r²SCAN+rVV10 run on rubidium thallium niobium chloride (Rb2TlNbCl6) (space group I4/m) finished: nearest-neighbour Nb–Cl distance = 2.47 Å, nearest-neighbour Tl–Cl distance = 3.04 Å, nearest-neighbour Rb–Cl distance = 3.33 Å